First-principles data

compound  space group  case  method  remark  result
Ta3Ti2Tl3 intermetallic  #38  -  optB88-vdW  doubtful: it includes the strain energy of another functional's geometry  E_mix (ref. Ti5Tl3 and Ta5Tl3, both Cmmm) 29.05 meV atom⁻¹
Cs2 Cu2 S1 Se1(010) surface  #38  t_film = 8.0 Å  PBEsol  -  E_vac − E_VBM 2.75 eV
Hf3Co3Ga intermetallic  #63  neutral hafnium vacancy (V_Hf) (6-fold site), 42 atoms/cell  r2SCAN  -  mean outward displacement of first-shell atoms from the defect site 0.043 Å; max. displacement of host atoms 0.116 Å
Be1 Mg2 S1 Se1 Te1  #8  -  r²SCAN+D4  -  volume per atom 23.7 Å3/atom
LaPrRh6B4  P6/mmm  -  PBEsol  -  volume per atom 13.2 Å3/atom
KAuS3 (potassium gold sulfide)  #15  neutral potassium vacancy (V_K), 30 atoms/cell  r2SCAN  -  mean outward displacement of first-shell atoms from the defect site -0.264 Å; max. displacement of host atoms 0.784 Å
Mg2 O6 Sb1 Sc1  #146  neutral scandium vacancy (V_Sc), 40 atoms/cell  TASK  -  total magnetization of the cell 3 μ_B; maximum spin magnetic moment on a single atom 0.635 μ_B
Pt2CuGa intermetallic  #139  (100) surface plane, t_film = 9.9 Å  HISS+SOC  -  vacuum work function 4.92 eV
Co2Ag2Cu intermetallic  #160  -  r2SCAN  -  magnetic moment per atom 0.76 μ_B/atom
cubic trivanadium silicide  -  nickel on the vanadium site (Ni_V), 1/24 substitution  OFR2  doubtful: it includes the strain energy of another functional's geometry  substitution energy E_sub -0.33 eV
CaV2O5 (calcium vanadium oxide)  #11  lutetium on the calcium site (Lu_Ca), 1/4 substitution  r2SCAN  -  substitution energy E_sub -0.38 eV
BaPdGe (barium palladium germanide)  #198  (110) surface plane, t_film = 14.3 Å  r2SCAN  -  DOS near E_F (about ±0.2 eV) 0.348 states/eV per atom
Na5Li3 intermetallic  #229  bismuth on the sodium site (Bi_Na) (next to 8 Na), 1/20 substitution  r2SCAN  -  average distance from the impurity site to the 8 nearest atoms 3.267 Å
BaTaRuAs2 (barium tantalum ruthenium arsenide)  #119  silicon on the arsenic site (Si_As), 1/10 substitution  r2SCAN  -  unit-cell edge length a 3.979 Å; lattice parameter c 14.13 Å; average distance from the impurity site to the 4 nearest atoms 2.497 Å; ΔV_atom/V_atom -0.067 %
AgNCO  P21/m  -  GW (G0W0 from r²SCAN)  -  theoretical largest energy gap near the Fermi level 3.909 eV; theoretical energy of the lowest unoccupied state relative to the highest occupied state 3.909 eV
Sc3Zn2Ga intermetallic  #164  (11-20) surface plane, t_film = 4.7 Å  HSE12s  -  vacuum work function 3.73 eV
LaYZnAl  F-43m  neutral La vacancy, 32-atom cell, from the pure elements  r2SCAN  -  defect formation energy 2.12 eV
Cu2SiS3  Cmc21  (100) surface, 16.2 Å film  mBEEF  doubtful: it includes the strain energy of another functional's geometry  surface energy 0.14 J/m2
Ag5 Br2 F3  #12  neutral silver vacancy (V_Ag) (10-fold site), 30-site supercell, all Δμ = 0 relative to the elemental phases  PBEsol  -  defect formation energy 0.09 eV
Y2NiF8  C2/m  neutral F vacancy (next to 1 Ni and 1 Y), 33-atom cell  HISS  -  theoretical largest energy gap near the Fermi level 3.186 eV; theoretical energy of the lowest unoccupied state relative to the highest occupied state 3.186 eV; total magnetization of the cell 5 μ_B; maximum spin magnetic moment on a single atom 1.806 μ_B
HfPd2In  -  (110) film, about 10 Å thick  HSE06  -  theoretical E_g 0.00 eV
La4AuBr5 (lanthanum gold bromide)  #12  (010) surface plane, t_film = 4.1 Å  PBEsol  -  surface energy 0.54 J/m2
UAu2 intermetallic  #191  platinum on the gold site (Pt_Au), 1/24 substitution  PBEsol  not the ground state  DOS near E_F (about ±0.4 eV) 1.733 states/eV per atom; spin polarization near the Fermi level 62.13 %; total magnetization of the cell 24.84 μ_B; maximum spin magnetic moment on a single atom 2.045 μ_B
As1 Hg1 Sb1 Sn3  #11  -  PET-OMat-S (machine-learned potential)  -  volume per atom 28.0 Å3/atom
MgIr2Sn2 intermetallic  #164  -  PBEsol  -  DOS near E_F (about ±0.2 eV) 0.403 states/eV per atom; Hill-averaged shear modulus G_H 57.10 GPa; isotropic Young's modulus in the Voigt–Reuss–Hill (VRH) scheme 150.7 GPa; stiffness matrix element C11 198.5 GPa; stiffness matrix element C12 99.19 GPa; stiffness matrix element C13 95.37 GPa
Mo3 Nb2 S7 Se3  -  neutral niobium antisite on the selenium site (Nb_Se) (site 2 of 3) in a sheet, 30 atoms/cell  MS-PBEl  doubtful  vacuum work function 5.73 eV
Fe6 Ge2 Si1(10-10) surface  #189  t_film = 11.2 Å  HSEsol  -  vacuum work function 4.62 eV
Br5 P1 Rb2  -  (100)-cut slab, about 12 Å thick, orientation given in the ordered crystal's axes, with chlorine in place of the outermost bromine  HSE12s  -  theoretical E_g 3.12 eV
Eu2Ti2O5 (europium titanium oxide)  #123  -  HSE06  -  DOS near E_F (about ±0.4 eV) 0.168 states/eV per atom; spin polarization near the Fermi level 35.70 %; maximum spin magnetic moment on a single atom 6.911 μ_B
CoTi2S4 (cobalt titanium sulfide)  #12  (100) surface plane, t_film = 5.5 Å  PBEsol+DMFT  -  largest local d moment surviving at long times in the paramagnet 0.435 μ_B; maximum equal-time d-shell moment 1.600 μ_B; mass enhancement factor 1.393
Sr5Sn2 intermetallic  -  (001)-cut slab, ≈8 Å thick, Sn → Pb substitution at the outermost Sn sites  PBEsol  -  electron affinity (EA) 2.99 eV
kononovite (NaMgSO4F)  -  neutral magnesium antisite on the sulfur site (Mg_S), 32-site supercell, all Δμ = 0 relative to the elemental phases  HSE06  doubtful: it includes the strain energy of another functional's geometry  defect formation energy 7.24 eV